{"compound": "wurtzite AlN:Mg,Zr (12.5 cation% Mg, 12.5 cation% Zr, substituted only in every second basal plane)", "system": "variable-cell relaxation to zero stress, Al₃₆Mg₆Zr₆N₄₈ supercell, single-domain state", "method": "r²SCAN+rVV10", "remark": "this method missed its lab check", "piezoelectric charge constant d33 [pm/V]": 9.1, "piezoelectric charge constant d31 [pm/V]": -3.6, "piezoelectric charge constant d15 [pm/V]": -4.0, "d33,f of a substrate-clamped film along the c axis [pm/V]": 6.18}
{"compound": "Pca2_1 ZrO₂:Mo with 6.25% Mo and 3.12% charge-compensating vacancies, both on the cation sublattice", "system": "no applied stress, random alloy modelled by one Zr₂₉Mo₂O₆₄ SQS, single-domain, axis convention: 1 the longest axis, 3 parallel to P on the fluorite-referenced branch", "method": "GGA-PBEsol", "remark": "not checked against measurements", "piezoelectric charge constant d33 [pm/V]": -3.1, "piezoelectric charge constant d31 [pm/V]": -8.2, "piezoelectric charge constant d32 [pm/V]": -2.8, "piezoelectric charge constant d15 [pm/V]": -5.6, "piezoelectric charge constant d24 [pm/V]": 8.9, "d33,f of a substrate-clamped film along the c axis [pm/V]": -6.12}